YZrRu2 [P4/mmm] by r²SCAN+rVV10 -> mean atomic volume 18.2 Å3/atom
HfGeTe3 [Pnma] by r²SCAN -> mean atomic volume 33.5 Å3/atom